An O atom (neighbours Ga at 1.89 Å (which has 4 O), In at 2.10 Å (5 O), In at 2.11 Å (4 O); 3.02 Å from the defect) at an O vacancy (charge +1; the missing O was bonded to 1 In and 2 Ga; nearest metals In at 1.8 Å, Ga at 1.8 Å, Ga at 2.8 Å, Ga at 3.2 Å and Zn at 3.6 Å) in amorphous InGaZnO4 of low density (4.75 g/cm³) was studied in LAK on r2SCAN geometries (remark: not checked against measurements; a learned potential made the glass; this form is never the stable one in HSE06), where its Fermi contact coupling A_iso of ¹⁷O equals -82.0 MHz, its ¹⁷O hyperfine coupling A_xx (smallest-magnitude principal value) equals -71.0 MHz, its ¹⁷O hyperfine principal value (intermediate in magnitude) equals -72.0 MHz and its largest-magnitude principal value of the ¹⁷O hyperfine tensor equals -101 MHz.